| Compound | System | Method | Net spin on all the Hf atoms [electrons] | Net spin on all the Lu atoms [electrons] | Net spin on all the O atoms [electrons] | Net spin on all the Zr atoms [electrons] |
|---|---|---|---|---|---|---|
| monoclinic HfO<sub>2</sub> | Lu-Zr pair (Lu<sub>Hf</sub>–Zr<sub>Hf</sub>), q = 0, S = 1/2, approximately C1 symmetry | PBEsol on HSE06 geometries | -0.04 | 0.01 | 1.03 | 0.00 |